An In atom (neighbours O at 2.09, 2.14, 2.22, 2.22, 2.26 and 2.27 Å; nearest metal In at 3.26 Å) in amorphous In-Ga oxide (In:Ga = 1:1) (defect-free, quenched sample 3) was studied in r²SCAN (remark: not checked against measurements; a learned potential made the glass), where its In 1s BE shift (initial state only) vs. mean In BE of the defect-free film equals -0.19 eV. Within r²SCAN, an In atom (bonded to 5 O; 3.99 Å from the defect) at interstitial H (charge -1; as H on metal; nearest metals In at 1.8 Å, Zn at 2.0 Å, Zn at 2.5 Å, Ga at 3.2 Å and Zn at 3.2 Å) in a-InGaZnO4 obtained at a quenching rate of 270 K ps⁻¹ (remark: not checked against measurements; a learned potential made the glass; usually not the lowest form at this charge; includes a lasting rearrangement of the glass; without the cell's charged background, about 0.2 eV higher per unit of positive charge; with the core hole its sign may differ) is found to have an In 1s BE shift (initial state only) vs. mean In BE of the defect-free film of -0.19 eV and an initial-state chemical shift of the In 1s XPS binding energy from the same atom's defect-free value of -0.27 eV. An In atom (bonded to 6 O; 2.77 Å from the defect) at interstitial H (charge -1; as a hydroxyl; nearest metals In at 2.7 Å, In at 2.7 Å, In at 2.7 Å, In at 2.8 Å and In at 2.9 Å) in amorphous In-Ga-O with In:Ga = 3:1 was studied in r²SCAN (remark: not checked against measurements; a learned potential made the glass; it may ionize in a larger cell; metals trap two of the electrons, and in HSE06 such forms are almost never as stable as charge +1; without the cell's charged background, about 0.2 eV higher per unit of positive charge; with the core hole its sign may differ), where its In 1s BE shift (initial state only) vs. mean In BE of the defect-free film equals -0.09 eV and its initial-state chemical shift of the In 1s XPS binding energy from the same atom's defect-free value equals -0.07 eV. Within r²SCAN, an In atom (bonded to 6 O; to 5 O without the defect; 2.87 Å from the defect) at interstitial H (charge -1; as a hydroxyl; nearest metals In at 2.7 Å, In at 2.9 Å, In at 2.9 Å, In at 3.0 Å and In at 3.2 Å) in In2O3 in the amorphous phase (remark: not checked against measurements; a learned potential made the glass; the structure isn't a minimum in HSE06; it may ionize in a larger cell; metals trap two of the electrons, and in HSE06 such forms are almost never as stable as charge +1; includes a lasting rearrangement of the glass; without the cell's charged background, about 0.2 eV higher per unit of positive charge; with the core hole its sign may differ) is found to have an In 1s BE shift (initial state only) vs. mean In BE of the defect-free film of -0.19 eV and an initial-state chemical shift of the In 1s XPS binding energy from the same atom's defect-free value of 0.05 eV. Within r²SCAN, an In atom (bonded to 5 O; 3.51 Å from the defect) at interstitial H (charge +1; as a hydroxyl; nearest metals Ga at 2.4 Å, Zn at 2.8 Å, In at 2.8 Å, In at 3.4 Å and In at 3.5 Å) in amorphous In-Ga-Zn oxide (In:Ga:Zn = 2:3:1) (remark: not checked against measurements; a learned potential made the glass; without the cell's charged background, about 0.2 eV higher per unit of positive charge; with the core hole its sign may differ) is found to have an In 1s BE shift (initial state only) vs. mean In BE of the defect-free film of 0.18 eV and an initial-state chemical shift of the In 1s XPS binding energy from the same atom's defect-free value of 0.08 eV. Within r²SCAN, an In atom (bonded to 4 O; 3.36 Å from the defect) at interstitial H (charge -1; as H on metal; nearest metals In at 1.9 Å, In at 1.9 Å, In at 3.0 Å, In at 3.1 Å and In at 3.4 Å) in amorphous In-Zn oxide (In:Zn = 2:1) (remark: not checked against measurements; a learned potential made the glass; the structure isn't a minimum in HSE06; usually not the lowest form at this charge; without the cell's charged background, about 0.2 eV higher per unit of positive charge; with the core hole its sign may differ) is found to have an In 1s BE shift (initial state only) vs. mean In BE of the defect-free film of 0.32 eV and an initial-state chemical shift of the In 1s XPS binding energy from the same atom's defect-free value of -0.07 eV. An In atom (bonded to 5 O and 1 H; to 6 O without the defect; 2.19 Å from the defect) at interstitial H (charge -1; as H on metal; nearest metals In at 1.9 Å, In at 2.2 Å, In at 2.6 Å, In at 3.2 Å and In at 3.3 Å) in amorphous In-Ga-Zn-O (In:Ga:Zn = 10:1:1) was studied in r²SCAN (remark: not checked against measurements; a learned potential made the glass; usually not the lowest form at this charge; without the cell's charged background, about 0.2 eV higher per unit of positive charge; with the core hole its sign may differ), where its In 1s BE shift (initial state only) vs. mean In BE of the defect-free film equals -0.11 eV and its initial-state chemical shift of the In 1s XPS binding energy from the same atom's defect-free value equals -0.10 eV. An In atom (bonded to 6 O; 3.80 Å from the defect) at an O vacancy (charge +2; the missing O was bonded to 1 In, 2 Ga and 1 Zn; nearest metals Ga at 2.4 Å, Zn at 2.5 Å, In at 2.5 Å, Ga at 2.8 Å and Ga at 3.6 Å) in amorphous In-Ga-Zn-O (In:Ga:Zn = 1:2:1) was studied in r²SCAN (remark: not checked against measurements; a learned potential made the glass; without the cell's charged background, about 0.2 eV higher per unit of positive charge; with the core hole its sign may differ), where its In 1s BE shift (initial state only) vs. mean In BE of the defect-free film equals -0.74 eV and its initial-state chemical shift of the In 1s XPS binding energy from the same atom's defect-free value equals -0.12 eV. An In atom (with a share of the trapped electrons; neighbours O at 2.12, 2.15, 2.20 and 2.25 Å; nearest metal Ga at 2.64 Å; 2.21 Å from the defect) at an O vacancy (charge 0; the missing O was bonded to 3 In and 1 Ga; nearest metals Ga at 1.7 Å, In at 2.2 Å, In at 2.5 Å, In at 2.6 Å and Zn at 3.1 Å) in amorphous In-Ga-Zn oxide (In:Ga:Zn = 1:3:2) was studied in r²SCAN (remark: not checked against measurements; a learned potential made the glass; with the core hole its sign may differ), where its In 1s BE shift (initial state only) vs. mean In BE of the defect-free film equals 0.09 eV and its initial-state chemical shift of the In 1s XPS binding energy from the same atom's defect-free value equals 0.08 eV. An In atom (bonded to 6 O; 3.01 Å from the defect) at an O vacancy holding one H (charge +1; as H on metal; the missing O was bonded to 3 In and 1 Zn; nearest metals Zn at 1.6 Å, In at 2.1 Å, In at 2.6 Å, Zn at 3.0 Å and In at 3.0 Å) in amorphous In-Ga-Zn-O (In:Ga:Zn = 5:1:3) was studied in r²SCAN (remark: not checked against measurements; a learned potential made the glass; without the cell's charged background, about 0.2 eV higher per unit of positive charge; with the core hole its sign may differ), where its In 1s BE shift (initial state only) vs. mean In BE of the defect-free film equals 0.00 eV and its initial-state chemical shift of the In 1s XPS binding energy from the same atom's defect-free value equals -0.23 eV. An In atom (with a share of the trapped electrons; neighbours O at 2.11, 2.15, 2.27 and 2.45 Å; nearest metal Ga at 2.71 Å; 1.77 Å from the defect) at an O vacancy holding one H (charge -1; as H on metal; the missing O was bonded to 1 In, 1 Ga and 1 Zn; nearest metals Ga at 1.4 Å, In at 1.8 Å, Zn at 2.2 Å, In at 3.2 Å and Zn at 3.3 Å) in amorphous In-Ga-Zn-O (In:Ga:Zn = 4:2:3) was studied in r²SCAN (remark: not checked against measurements; a learned potential made the glass; it may ionize in a larger cell; metals trap two of the electrons, and in HSE06 such forms are almost never as stable as charge +1; without the cell's charged background, about 0.2 eV higher per unit of positive charge; with the core hole its sign may differ), where its In 1s BE shift (initial state only) vs. mean In BE of the defect-free film equals 0.07 eV and its initial-state chemical shift of the In 1s XPS binding energy from the same atom's defect-free value equals 0.27 eV. Within r²SCAN, an In atom (bonded to 4 O and 1 H; to 5 O without the defect; 1.82 Å from the defect) at interstitial H (charge -1; as H on metal; nearest metals Zn at 1.6 Å, In at 1.8 Å, In at 3.0 Å, Ga at 3.2 Å and In at 3.2 Å) in amorphous In-Ga-Zn oxide (In:Ga:Zn = 4:1:1) (remark: not checked against measurements; a learned potential made the glass; usually not the lowest form at this charge; without the cell's charged background, about 0.2 eV higher per unit of positive charge; with the core hole its sign may differ) is found to have an In 1s BE shift (initial state only) vs. mean In BE of the defect-free film of 0.34 eV and an initial-state chemical shift of the In 1s XPS binding energy from the same atom's defect-free value of -0.30 eV.